First-principles data

[BLYP] MgScPdSn (F-43m) (remark: doubtful): average electron speed at the Fermi level = 5.321 10⁵ m/s
[SOGGA] ordered Hf0.25Zr0.75 (Pmm2, orthorhombic) (remark: doubtful): average electron speed at the Fermi level = 2.866 10⁵ m/s